Q: What does M08-SO give for Ga2S3 (space group R-3m)?
A: The theoretical band gap is 3.30 eV.
Measurements on Ga2S3 (α) find a band gap of 3.42 eV (77 K, transmission and reflectivity).

Task: estimate the PBE0@PBE result for tetragonal RbKBrI (space group P4/mmm).
Answer: theoretical band gap 5.88 eV